Computed values

tetragonal NbRu, at 3 GPa by GGA-PBE -> electronic DOS in a window of about ±0.2 eV centered on the Fermi energy 1.185 states/eV per atom, Fermi velocity averaged over the Fermi surface 4.558 10⁵ m/s
BiSbTe3, two-dimensional (2D) nanosheet by GGA-PBEsol -> CBM effective mass 0.09 m_0
GaAlNAs [P3m1] by LAK -> electronic DOS in a window of about ±0.2 eV centered on the Fermi energy 0.110 states/eV per atom
Mo4SSeTe6 [P3m1], -0.8% biaxial strain in the (0001) plane by r²SCAN+rVV10 -> average volume per atom 23.7 Å³/atom
Pb3Zr2TiO9 [Pm], -2% biaxial strain in the (001) plane by GGA-PBEsol -> a-axis length 4.133 Å, cell length b 3.970 Å, c 12.52 Å, crystal density 8.050 g/cm3, ⟨dNN⟩ 2.042 Å, minimum distance from O to its nearest neighbors 1.812 Å
Co11CuO16 [P2/m] by PBE+U -> highest spin magnetic moment among all atomic sites 2.680 Bohr magnetons
Zr3TiO8 [I-42m] by r²SCANh -> theoretical min. direct gap 4.839 eV
Ti3VC2N2 [Cm] by PET-MAD-S 1.6 (machine-learned potential) -> E_f -1.40 eV atom⁻¹